Q: What does PET-MAD-S 1.6 (machine-learned potential) give for La_Ca in CaSc₂In₃ (P4/mmm) (site fraction 1/4)?
A: The substitution energy is -0.22 eV.

Task: estimate the PBEsol result for PdPS (P213).
Answer: lattice constant a 5.788 Å, density 5.806 g/cm³, mean distance to the nearest neighbour 2.212 Å and shortest distance between two atoms 2.123 Å
Measurements on PdPS (Pbcn) find a density of 5.23 g/cm³ (single crystal, from lattice constants, X-ray diffraction).

Task: estimate the r2SCAN result for Mo substituting for Nb (site 1 of 5) in Nb14VPt (P4/mmm) (1 in 28).
Answer: density of states within about 0.4 eV of the Fermi level 1.031 states/eV per atom

Task: estimate the LDA result for a (112̄0) slab of SrRh₂Zn (around 11 Å in thickness, indices relative to the ordered structure's axes, outermost Rh exchanged for Ru).
Answer: density of states within about 0.2 eV of the Fermi level 1.161 states/eV per atom

Task: estimate the r2SCAN+SOC result for Ti₄SnBiN₂ (P6̄m2).
Answer: formation energy -1.05 eV per atom

Task: estimate the r2SCAN result for the (100) surface plane of SrPtAuSn₂ (P4/nmm) (slab thickness = 9.4 Å) (remark: doubtful).
Answer: density of states within about 0.2 eV of the Fermi level 0.505 states/eV per atom

Q: What does HSE06 give for Ir substituting for Pt (next to 8 Pt and 4 Zn) in Pt5Pd2Zn (I4/mmm) (1 in 25)?
A: The substitution energy is 0.37 eV.

Task: estimate the r2SCAN result for the (010) surface of InGa3N3As (Cm) (5.2 Å film).
Answer: surface energy 0.76 J/m²